First-principles data

diamond (C), Ge at a substitutional site neighboring a lattice vacancy, total spin moment of 1 μB in the +1 charge state and 2 μB in the 0 charge state by r2SCAN meta-GGA (remark: such values missed their lab check) -> PL FWHM (0 K, electron capture, initial charge +1) 0.15 eV